First-principles data

Q: What does harmonic transition-state theory on rev-vdW-DF2 give for the dissociation of adsorbed CH2CCHC into adsorbed CHCCHC and H on Ni(111) (remark: this method missed its lab check on barriers)?
A: The base-10 logarithm of the forward reaction rate constant in s⁻¹ at 200 °C is 8.3, the base-10 logarithm of the forward reaction rate constant in s⁻¹ at 300 °C is 9.2, the base-10 logarithm of the forward reaction rate constant in s⁻¹ at 400 °C is 9.8 and the log10 of the backward rate constant in site⁻¹ s⁻¹ at 300 °C and unit coverages is 5.7.

Q: What does PBEsol + Landauer transport give for a (113) twin boundary containing interstitial B atoms in TiSi2 (Strukturbericht C54) (areal solute density 2.79 atoms/nm², lattice parameters ordered a < b < c) (remark: the same calculation in r2SCAN missed its lab check on pure metals' clean boundaries; may not be converged)?
A: The solute contribution to the specific grain boundary resistance is 0.020 fΩ m², the AR is 1.68 fΩ m², the average reflection probability R is 50.2 % and the specific Landauer conductance (per unit area) is 0.2987 ×10¹⁵ S/m².

Q: What does HSE06 give for tin on the phosphorus site (Sn_P) in zincblende InP (remark: not checked against measurements)?
A: The (0/+1) donor level above the valence band is 0.12 eV, the (0/+1) donor level below the conduction band is 1.30 eV, the (−1/0) acceptor level above the valence band is 0.59 eV and the (−1/0) acceptor level below the conduction band is 0.83 eV.

Q: What does HSE06-D3(BJ)//r2SCAN+rVV10 give for the reaction O-H* + Hf(NO3)4 → O-Hf(NO3)3* + HNO3 on amorphous SiO2 with 4.1 OH per nm² (1.45 nm² cell) (remark: not checked against measurements; one patch of a glass that a learned potential made; the slab has a lower form)?
A: The ΔE, separated reactants → adsorbed products is -0.86 eV, the ΔE_rxn (separated reactants → separated products) is -0.32 eV, the energy of the separated products relative to the separated reactants, with surface annealing is -0.51 eV and the reaction energy for desorption of the gaseous product is 0.54 eV.